- SmCo2B2 in I4/mmm, (101) surface, 6.6 Å film: PBEsol DOS within ~0.2 eV of EF 2.107 states/eV per atom, spin polarization near EF 80.10 %, largest local magnetic moment (spin contribution) 5.545 Bohr magnetons
- monoclinic Ti3InN in #12: PBEsol DOS within ~0.2 eV of EF 0.668 states/eV per atom